DFT results

According to r2SCAN+rVV10, averaged at 300 K, TlAsO3 in R-3 has a mean hole effective mass m_h* of 0.52 mₑ.

At the r2SCAN, averaged at 300 K level, OsFeP8 in C2 shows a mean hole effective mass m_h* of 0.58 mₑ.

At the r2SCAN, averaged at 300 K level, CsAgPdCl6 in F-43m shows a mean hole effective mass m_h* of 0.587 mₑ.

According to r2SCAN, averaged at 300 K, rhombohedral BaBiO3 in R-3 has a mean hole effective mass m_h* of 0.67 mₑ.

At the r2SCAN, averaged at 300 K level, Sr2GeO4 (strontium orthogermanate) in P21/c shows a mean hole effective mass m_h* of 11.83 mₑ.

At the r2SCAN+rVV10, averaged at 300 K level, Rb2AgBr3 in Pnma shows a mean hole effective mass m_h* of 8.32 mₑ.

At the r2SCAN+rVV10, averaged at 300 K level, YTlSe2 in R3m shows a mean hole effective mass m_h* of 0.32 mₑ.

At the r2SCAN, averaged at 300 K level, Al2K2Sb2O7 in P-3m1 shows a mean hole effective mass m_h* of 3.18 mₑ.

At the r2SCAN, averaged at 300 K level, Ga3ScO6 in R3 shows a mean hole effective mass m_h* of 3.25 mₑ.

According to r2SCAN+rVV10, averaged at 300 K, MgGeAs2 (magnesium germanium arsenide) in I-42d has a mean hole effective mass m_h* of 0.36 mₑ.

At the r2SCAN+D4, averaged at 300 K level, HgIBr (mercury(II) bromide iodide) in Pmmn shows a mean hole effective mass m_h* of 1.06 mₑ.

At the a calculation of effective masses (r2SCAN on HSE06's structure, without spin-orbit coupling) level, ZnCN2 (zinc cyanamide) in I-4m2 shows a mean hole effective mass m_h* of 0.92 mₑ, a conduction-band density of states effective mass of 0.67 mₑ, a m*_e along the lightest axis of 0.59 mₑ, a largest principal value of the conduction-band effective mass tensor of 0.90 mₑ, an energy separation to the next conduction band at the CBM of 3.48 eV and a m*_DOS,h of 2.38 mₑ.